According to r2SCAN, SiGe (F-43m) with B on 6.25% of the Ge sites (1.5×10²¹ cm⁻³) (ordered alloy, periodic array of neutral dopants, at the undoped r2SCAN lattice) (remark: not checked against measurements) has an average relative lattice constant change expected on relaxing the supercell of -1.042 %, a (Δa/a)/N_dopant of -7.11 Å^3 and a calculated lattice-strain component of ΔE_g upon doping of -0.048 eV.

According to r2SCAN+rVV10, Sn substituting for Te (Sn_Te) in 2H-MoTe2 has a nearest-neighbour Sn–Mo distance, charge state 0 of 2.73 Å, an off-center displacement of Sn (charge state 0) of 0.28 Å, a nearest-neighbour Sn–Mo distance, charge state -1 of 2.76 Å and an off-center displacement of Sn (charge state -1) of 0.05 Å.

According to rev-vdW-DF2//r2SCAN+rVV10, the reaction Cl* + H* → HCl(g) (recombinative desorption) at the two atoms of one dimer (Si-Cl and Si-H) on otherwise hydrogen-covered Si0.75Ge0.25(001)-(2×1) surface, epitaxially strained to the Si lattice parameter (−1.0%) (2.36 nm² slab cell) (remark: r2SCAN+rVV10 missed its lab check on barriers; one random arrangement of the alloy; the saddle may be that of another motion) has an activation energy E_a of 2.54 eV, an energy barrier of the reverse surface reaction, from adsorbed products of 0.01 eV and a max(E_j − E_i) over all states i and later states j of the reaction path, including the desorbed state of 2.76 eV.

At the r2SCAN+rVV10 level, the etch step (*NH)3SiF + HF(g) → (*NH)2SiF2 + *NH2 (HF breaking the Si-N back bond; NH in place of three of the site's O neighbours) on SiO2(101) (α-cristobalite) with a surface hydroxyl density of 4.9 nm⁻² in the form of single silanols (lateral cell area of 1.63 nm²) shows a new silicon–fluorine bond length in the product of 1.59 Å and a new nitrogen–hydrogen bond length in the product of 1.01 Å.

According to LAK on r2SCAN geometries, a Ga atom (bonded to 5 O; 3.44 Å from the defect) at an O vacancy holding two H (charge 0; as two H on metals; the missing O was bonded to 3 Ga; nearest metals Ga at 1.8 Å, Ga at 1.8 Å, Ga at 2.5 Å, Ga at 3.1 Å and Ga at 3.5 Å) in amorphous form of Ga2O3 (remark: such values missed their lab check; a learned potential made the glass) has a ⁷¹Ga QCC (C_Q) of 14.0 MHz.

At the r2SCAN level, Cu_Ni at the Σ3 (112)[1-10] STGB in CsCl-type NiAl (segregation site: most compressed Ni, boundary area per solute atom = 0.80 nm²) (remark: not checked against measurements) shows an impurity segregation energy with respect to a substitutional lattice site in bulk NiAl (negative if bound) of 0.08 eV.

According to HSE06 on r2SCAN geometries, an O atom (bonded to 2 In, 1 Ga and 1 Zn; 3.11 Å from the defect) at an O vacancy holding two H (charge 0; as two H on metals; the missing O was bonded to 2 In, 1 Ga and 1 Zn; nearest metals Ga at 2.1 Å, In at 2.2 Å, Zn at 2.3 Å, In at 2.5 Å and Zn at 3.2 Å) in amorphous InGaZnO4 (remark: such values missed their lab check; a learned potential made the glass; the sign means little, as η is near 1) has a ¹⁷O C_Q of 2.25 MHz.

At the ωB97M(2)//PBE0-D3(BJ) level, the gas-phase reaction SiMe3Cl + NH3 → SiMe2Cl(NH2) + CH4 shows a reaction enthalpy change, ΔH_rxn (298 K) of -63.1 kJ/mol.

According to PBE0-D3(BJ)//ωB97X-D3(BJ), gaseous Mo(CO)2(PF3)⁺ (doublet, cation of: dicarbonyl(trifluorophosphine)molybdenum) has an E_elec(S = 3/2) − E_elec(S = 1/2) of 0.30 eV.

According to r2SCAN+rVV10, tetragonal (P42/nmc) HfO2 with La on 12.5% of the cation sites and Nb on 12.5% of the cation sites (stress-free, one quasi-random Hf24La4Nb4O64 cell) has an O effective coordination number of 3.0 and an average bond length of O of 2.123 Å.

According to PBEsol, Pca2₁ HfO2 with Al on 6.25% and V on 6.25% of the cation sites (fully relaxed, one Hf28Al2V2O64 special quasirandom structure (SQS), single-domain, x_1 along the long axis and x_3 along P, with P referenced to fluorite) (remark: not checked against measurements) has a stress-form piezoelectric constant (e33) of -1.68 C m⁻², a stress-form piezoelectric constant (e31) of -2.47 C m⁻², a stress-form piezoelectric constant (e32) of -1.48 C m⁻², a stress-form piezoelectric constant (e15) of -0.53 C m⁻² and a stress-form piezoelectric constant (e24) of 0.82 C m⁻².

According to transition-state theory with Eckart tunneling on PBE0-D3(BJ)//ωB97X-D3(BJ), SiH2Cl2 + SiF2 → SiH2ClSiClF2 (insertion, gas phase) (remark: the same calculation in ωB97M-V missed its lab check on rates; may be far slower at low pressure) has a log10 rate constant (cm3 molecule-1 s-1, 100 °C, high-P limit) of -19.9, a log10 rate constant (cm3 molecule-1 s-1, 200 °C, high-P limit) of -18.8, a log10 rate constant (cm3 molecule-1 s-1, 300 °C, high-P limit) of -18.0 and a log10 rate constant (cm3 molecule-1 s-1, 400 °C, high-P limit) of -17.4.

According to PBE0-D3(BJ), the gas-phase reaction [GaH2(NEt2)]2 → 2 GaH2(NEt2) (remark: not checked against measurements) has a heat of dissociation at 298 K of 189.8 kJ/mol and an entropy of reaction, ΔS_rxn (T = 298 K, P = 1 bar) of 226 J/(mol K).

At the r2SCAN level, Ga_i migration in zircon-type HfSiO4 (path: the lowest for long-range travel along one line, charge +3) (remark: not checked against measurements) shows a migration barrier of 0.31 eV, an activation volume for migration (positive when the barrier increases with pressure) of 1.6 Å^3, a strain derivative of the migration barrier for biaxial strain in the (001) plane (tensile positive) of -58 meV/% and a change in migration barrier per unit tensile strain, uniaxial stress along [100] of -27 meV/%.

At the PBE0-D3(BJ)/SMD//B3LYP-D4 level, the wet chemical oxidation of the Si-Ge bond in SiGe (cluster model SiH(OH)2-GeH3) by HO2⁻ in water (with 3 extra water molecules treated explicitly, 1 mol L⁻¹ etchant, oxidation via a multistep mechanism) (remark: this method missed its lab check; ωB97M-V's barriers for Ge and SiGe are far above those from measured etch rates) shows a Δ‡G at 25 °C (greatest increase from the reactants or any preceding local minimum) of 38.4 kJ/mol and a log₁₀(k_TST/s⁻¹) per bond (25 °C, [etchant] = 1 M) of 6.1.

According to rev-vdW-DF2, the reaction H2* + I* → HI* + H* on Al-terminated Al3Ta(110) (remark: this method missed its lab check) has an E_act vs. separately adsorbed reactants of 1.59 eV.